Crystal & Symmetry & System & Theory & Result \\
\hline
CaCl2-type O$_{2}$Ti & - & under -1.5% of biaxial strain in the (100) plane & DFT-PBE & lattice parameter along the a axis 4.574 Å; b-axis lattice constant 4.729 Å; cell parameter along the c axis 2.919 Å \\
ordered InSe$_{0.5}$S$_{0.5}$ & R3m & - & r2SCAN+D3(BJ) & lattice parameter along the a axis 3.948 Å; cell parameter along the c axis 49.65 Å; density 5.064 g cm⁻³; average nearest-neighbor distance 2.583 Å; average spacing between adjacent layers 8.274 Å \\
PdPtW & Imm2 & under -1.2% of biaxial strain in the (001) plane (on the ordered crystal's own axes) & DFT-PBEsol & lattice parameter along the a axis 2.723 Å; b-axis lattice constant 3.874 Å; cell parameter along the c axis 8.276 Å \\
Sb2STe2 & P1 & Ge substituting for Sb (site 4 of 6), 1 in 12 & PBE+D3(BJ) & lattice parameter along the a axis 4.090 Å; b-axis lattice constant 10.09 Å; cell parameter along the c axis 10.92 Å; average distance from the dopant site to its nearest neighbor 2.459 Å; lattice volume change on a per-atom basis -1.757 % \\